First-principles data

Ni2Fe (space group #141) by r²SCAN → volume 11 Å³ per atom